Calculated properties

crystal & symmetry & system & method & calculated E_g^dir [eV] \\
\hline
monoclinic C6H6N2OS2 & P21, no. 4 & - & r²SCAN+D3(BJ) & 1.965 \\
rhombohedral ordered Sb2S0.5Se0.5Te2 & R3m, no. 160 & - & HSE06 hybrid DFT & 0.223 \\
rhombohedral ordered Hg0.5Zn0.5S0.5Se0.5 & R3m, no. 160 & - & PBE0 & 1.424 \\
monoclinic As4Te5 & P21/m, no. 11 & at 1 GPa & HSE06+D3 & 1.324 \\
monoclinic BeAs2 & C2/c, no. 15 & at 8 GPa & DFT (PBEsol) & 0.258 \\
rhombohedral BaBiO3 & R-3 & -3% uniaxial strain along [0001] & r²SCAN+D4 & 1.526 \\
monoclinic Al4NP2As & Pm, no. 6 & - & HSE06 hybrid DFT & 0.424 \\
monoclinic ordered LuInSe0.5S2.5 & Cm, no. 8 & - & B1WC & 1.588 \\